DFT results

## CsAgHg₂Cl₆ (cesium silver mercury chloride) (space group C2/c)
r²SCAN+rVV10 results
Cs 5p PDOS per atom integrated over occupied states: 6.0
band center ε_5p − E_VBM of occupied Cs states: -6.73 eV
Ag 4d PDOS per atom integrated over occupied states: 9.9
band center ε_4d − E_VBM of occupied Ag states: -1.71 eV
Hg 5d PDOS per atom integrated over occupied states: 9.9
band center ε_5d − E_VBM of occupied Hg states: -5.85 eV

## K₂PmHoTe₄ (potassium promethium holmium telluride) (space group P2/m)
r²SCAN+rVV10 results
K 3p PDOS per atom integrated over occupied states: 6.0
band center ε_3p − E_VBM of occupied K states: -13.76 eV
Pm 5d PDOS per atom integrated over occupied states: 1.9
Ho 5d PDOS per atom integrated over occupied states: 1.8
Te 5s PDOS per atom integrated over occupied states: 1.7
band center ε_5s − E_VBM of occupied Te states: -10.11 eV

## MoNi₉Sn₂ intermetallic (space group P4/mmm)
r²SCAN results
Mo 4d PDOS per atom integrated over occupied states: 5.4
EF-referenced center of mass of the occupied Mo 4d partial DOS: -3.80 eV
Ni 3d PDOS per atom integrated over occupied states: 8.9
EF-referenced center of mass of the occupied Ni 3d partial DOS: -2.23 eV
Sn 5s PDOS per atom integrated over occupied states: 1.4
EF-referenced center of mass of the occupied Sn 5s partial DOS: -8.91 eV

## CsLiBeCl₄ (cesium lithium beryllium chloride) (space group P2₁/m)
r²SCAN+rVV10 results
Cs 5p PDOS per atom integrated over occupied states: 6.0
band center ε_5p − E_VBM of occupied Cs states: -6.32 eV
Cl 3p PDOS per atom integrated over occupied states: 5.5
band center ε_3p − E_VBM of occupied Cl states: -1.76 eV

## Ba₂Au₄InSn₃ intermetallic (space group P4̄m2)
r²SCAN results
In 5p PDOS per atom integrated over occupied states: 2.3
EF-referenced center of mass of the occupied In 5p partial DOS: -2.93 eV
Sn 5s PDOS per atom integrated over occupied states: 1.6
EF-referenced center of mass of the occupied Sn 5s partial DOS: -7.31 eV
Sn 5p PDOS per atom integrated over occupied states: 3.2
EF-referenced center of mass of the occupied Sn 5p partial DOS: -2.76 eV

## Ni₁₃Ga₃Ge₆ (nickel gallium germanide) (space group P3₁21)
r²SCAN results
Ge 4s PDOS per atom integrated over occupied states: 1.5
EF-referenced center of mass of the occupied Ge 4s partial DOS: -9.78 eV
Ge 4p PDOS per atom integrated over occupied states: 3.0
EF-referenced center of mass of the occupied Ge 4p partial DOS: -4.66 eV

## LaYNiRh intermetallic (space group Amm2)
r²SCAN results
Ni 3d PDOS per atom integrated over occupied states: 8.9
EF-referenced center of mass of the occupied Ni 3d partial DOS: -1.73 eV
Rh 4d PDOS per atom integrated over occupied states: 8.5
EF-referenced center of mass of the occupied Rh 4d partial DOS: -2.43 eV

## Ag₅BS₄ (space group Pmmn)
r²SCAN results
Ag 4d PDOS per atom integrated over occupied states: 9.8
EF-referenced center of mass of the occupied Ag 4d partial DOS: -4.30 eV
B 2p PDOS per atom integrated over occupied states: 2.3
S 3p PDOS per atom integrated over occupied states: 4.7
EF-referenced center of mass of the occupied S 3p partial DOS: -3.94 eV

## Y₂Zr₂O₅Se₂ (space group I4/mmm)
r²SCAN results
Y 4d PDOS per atom integrated over occupied states: 1.4
band center ε_4d − E_VBM of occupied Y states: -3.23 eV
Zr 4d PDOS per atom integrated over occupied states: 1.8
band center ε_4d − E_VBM of occupied Zr states: -5.22 eV
O 2p PDOS per atom integrated over occupied states: 4.9
band center ε_2p − E_VBM of occupied O states: -4.39 eV

## Hf₃Fe₂Ga₆ intermetallic (space group Pmmn)
r²SCAN results
Ga 4p PDOS per atom integrated over occupied states: 2.3
EF-referenced center of mass of the occupied Ga 4p partial DOS: -3.70 eV

## Y₁₀IrSb₅ (yttrium iridium antimonide) (space group Pmc2₁)
r²SCAN+rVV10 results
Sb 5p PDOS per atom integrated over occupied states: 3.8
EF-referenced center of mass of the occupied Sb 5p partial DOS: -3.13 eV

## Ti₄WBi₂ intermetallic (space group I4/mcm)
r²SCAN results
Ti 3d PDOS per atom integrated over occupied states: 2.9
EF-referenced center of mass of the occupied Ti 3d partial DOS: -1.48 eV
W 5d PDOS per atom integrated over occupied states: 5.1
EF-referenced center of mass of the occupied W 5d partial DOS: -2.42 eV
Bi 6s PDOS per atom integrated over occupied states: 1.7
EF-referenced center of mass of the occupied Bi 6s partial DOS: -11.15 eV

## Ca12Ag6Sn (space group Im-3)
r²SCAN results
Ag 4d PDOS per atom integrated over occupied states: 9.9
EF-referenced center of mass of the occupied Ag 4d partial DOS: -5.13 eV
Sn 5s PDOS per atom integrated over occupied states: 1.8
EF-referenced center of mass of the occupied Sn 5s partial DOS: -7.00 eV
Sn 5p PDOS per atom integrated over occupied states: 4.5
EF-referenced center of mass of the occupied Sn 5p partial DOS: -1.65 eV

## TiV₂N (titanium vanadium nitride) (space group P4/nmm)
r²SCAN results
Ti 3d PDOS per atom integrated over occupied states: 2.6
EF-referenced center of mass of the occupied Ti 3d partial DOS: -3.29 eV
V 3d PDOS per atom integrated over occupied states: 3.9
EF-referenced center of mass of the occupied V 3d partial DOS: -1.62 eV
N 2p PDOS per atom integrated over occupied states: 4.2
EF-referenced center of mass of the occupied N 2p partial DOS: -5.57 eV

## Ti₃Ni₄Ga₂ intermetallic (space group P3̄m1)
r²SCAN results
Ti 3d PDOS per atom integrated over occupied states: 3.0
EF-referenced center of mass of the occupied Ti 3d partial DOS: -2.29 eV
Ni 3d PDOS per atom integrated over occupied states: 8.8
EF-referenced center of mass of the occupied Ni 3d partial DOS: -2.37 eV
Ga 4s PDOS per atom integrated over occupied states: 1.2
EF-referenced center of mass of the occupied Ga 4s partial DOS: -7.65 eV

## ZnFe2V3O11 (space group P-1)
r²SCAN+U results
Zn 3d PDOS per atom integrated over occupied states: 9.9
band center ε_3d − E_VBM of occupied Zn states: -5.61 eV
Fe 3d PDOS per atom integrated over occupied states: 5.9
band center ε_3d − E_VBM of occupied Fe states: -5.37 eV
V 3d PDOS per atom integrated over occupied states: 2.9
band center ε_3d − E_VBM of occupied V states: -4.97 eV